{"formula": "clean monoclinic HfO2(001) surface", "case": "surface Hf atom (bonded to 6 O, and to Cl of the adsorbate; 1.1 Å below the adsorbate-free surface's top heavy atom) beside intact adsorbed BCl3, adsorbed at an areal density of 0.95/nm²", "xc": "HSE06 ΔSCF on r²SCAN+rVV10 geometries", "remark": "its lab check passed, but had no case like this; the surface is metastable, as it has a lower form; its calibration, in a metal, may not carry over; at best metastable, as a reacted form is lower; a bond of the surface opens; less sure for a transition metal in a compound", "Hf 4f7/2 core ionization energy (relative to the vacuum level of the surface with no adsorbate, calibrated using one experimental peak) [eV]": 21.84}